Simulation summary

AlN, magnesium substitutional on aluminum complexed with an yttrium substitutional on aluminum, charge 0, spin 1/2, about Cs symmetry by PBEsol on HSE06 geometries → total spin-up minus spin-down population of the Al atoms 0.02 electrons, total spin-up minus spin-down population of the Mg atoms 0.00 electrons, total spin-up minus spin-down population of the N atoms 0.94 electrons, total spin-up minus spin-down population of the Y atoms 0.04 electrons
θ-Al2O3, nitrogen substitutional on oxygen complexed with an oxygen vacancy defect, charge 0, spin 1/2, on the O site with 3 Al at a mean 1.83 Å and the O site with 4 Al at a mean 1.93 Å, about Cs symmetry by r2SCAN on HSE06 geometries (remark: this charge is never the stable one) → total spin-up minus spin-down population of the Al atoms 0.68 electrons, total spin-up minus spin-down population of the N atoms 0.04 electrons, total spin-up minus spin-down population of the O atoms 0.28 electrons